pristine (001) facet of m-HfO$_{2}$, surface Hf atom (bonded to 6 O; 0.9 Å below the adsorbate-free surface's top heavy atom) beside reacted SiH3(NiPr2) (split into C6H16NSi (on Hf and O) and H (on Hf)), coverage 0.95 per nm² by r2SCAN on r2SCAN+rVV10 geometries (remark: the surface is metastable, as it has a lower form; other products may be lower) -> ground-state q$_{Bader}$(Hf) 2.63 e, QTAIM charge of Hf in the presence of the core hole, including the hole's charge 2.77 e